Computed values

- amorphous InGaZnO4, O atom (bonded to 2 Ga and 1 Zn; 2.84 Å from the defect) at an O vacancy holding one H (charge +1; as H on metal; the missing O was bonded to 2 Ga and 1 Zn; nearest metals Ga at 1.9 Å, Zn at 2.4 Å, Ga at 2.9 Å, Ga at 3.0 Å and In at 3.5 Å): DFT-r2SCAN (remark: such values missed their lab check; a learned potential made the glass) quadrupole coupling C_Q of ¹⁷O 5.62 MHz, field-gradient asymmetry η 0.69
- titanium tin carbide MAX phase: r2SCAN + Boltzmann transport (remark: this method missed its lab check) phonon-limited resistivity at 295 K (along a) 11.0 μΩ cm, phonon-limited resistivity at 295 K (along c) 27.2 μΩ cm, phonon-limited resistivity at 295 K (averaged over directions) 13.7 μΩ cm
- Si-O bond breaking by acid hydrolysis (H3O⁺, aqueous) in the Si(OSiH3)(OH)F-OSiH3 cluster model of SiO2, 3 further explicit waters, etchant at 1 mol/L, associative path: ωB97M-V/SMD//B3LYP-D4 (remark: this method missed its lab check; probably too high, as the hydronium must stay beside the bond) Gibbs energy of the reactant complex relative to the separated reactants (25 °C) 39.2 kJ/mol, Gibbs energy of the first transition state relative to the separated reactants (Si-O forms, 25 °C) 65.3 kJ/mol, Gibbs energy of the first intermediate relative to the separated reactants (adduct, 25 °C) 64.6 kJ/mol, Gibbs energy of the second transition state relative to the separated reactants (2 H transfers, 25 °C) 83.0 kJ/mol, Gibbs energy of the second intermediate relative to the separated reactants (adduct, 25 °C) 78.5 kJ/mol, Gibbs energy of the third transition state relative to the separated reactants (Si-O breaks, 25 °C) 78.9 kJ/mol
- scission of surface-bound CH2C(CH2)NC into surface-bound CH2CCH2 and CN on the Ni/Si termination of NiSi(111): harmonic transition-state theory on r2SCAN+rVV10//rev-vdW-DF2 (remark: the same calculation in rev-vdW-DF2 missed its lab check on barriers) log10 of the forward rate constant in s⁻¹ (200 °C) 4.7, log10 of the forward rate constant in s⁻¹ (300 °C) 6.3, log10 of the forward rate constant in s⁻¹ (400 °C) 7.5, log10 of the backward rate constant in s⁻¹ (300 °C, per site at unit coverages) 1.7
- amorphous SiO2 with 4.1 F per nm², etch step (*O)SiF3 + CF4(g) → *OCF3 + SiF4(g) (CF4 breaking the last Si-O back bond; once the site has reacted with 1 HF), at the Si that starts bonded to F at 1.56, F at 1.57, F at 1.57 and O at 1.61 Å, whose 1.61 Å bond breaks, 1.45 nm² cell: HSE06-D3(BJ)//r2SCAN+rVV10 with a ωB97M-V cluster correction (remark: not checked against measurements; one patch of a glass that a learned potential made; one site of one small amorphous model; the surface is metastable, as it has a lower form) adsorption energy before reaction (negative if bound) -0.13 eV, reaction energy (from the separated reactants to the separated products) 0.09 eV, reaction energy (from the separated reactants to the adsorbed products, before desorption) -0.21 eV, desorption energy of the gaseous product 0.31 eV
- an isolated pair of neutral Si and Ge atoms, lowest electronic state found, spin-unrestricted: scalar-relativistic r2SCAN expectation value of S² (0.2 Å apart) 2.00, expectation value of S² (0.25 Å apart) 2.00, expectation value of S² (0.3 Å apart) 2.01, expectation value of S² (0.35 Å apart) 2.01, expectation value of S² (0.4 Å apart) 2.00, expectation value of S² (0.45 Å apart) 0.00
- chlorinated monoclinic HfO2(-111), with 9.2 Cl per nm², reaction Hf(acac)* + 3 Cl* → Hf vacancy + HfCl3(acac)(g) at a top Hf atom (originally bonded to 4 O and 3 Cl), 1.31 nm² cell: RPBE//r2SCAN+rVV10 (remark: not checked against measurements; includes the strain of a crowded layer; may include a rearrangement of the surface) desorption energy of the etch product 0.07 eV
- S–Pt pair (neutral atoms, isolated), lowest electronic state found, head-on collision, by centre-of-mass energy: scalar-relativistic r2SCAN (remark: not checked against measurements; lacks spin-orbit coupling, which matters here) distance of closest approach (at 1 eV) 1.603 Å, distance of closest approach (at 3 eV) 1.556 Å, distance of closest approach (at 10 eV) 1.444 Å, distance of closest approach (at 30 eV) 1.277 Å, distance of closest approach (at 100 eV) 1.047 Å